First-principles data

DD-r2SCAN run on bixbyite In₂O₃ [Ia3̄, #206], Fᵢ defect, spin state with total moment 2 μB for defect charge +1 and 1 μB for defect charge 0 (remark: the same atoms are lower as another defect; the host also self-traps holes; such values missed their lab check) finished: Franck-Condon photoionization energy for hole release from charge +1 = 1.87 eV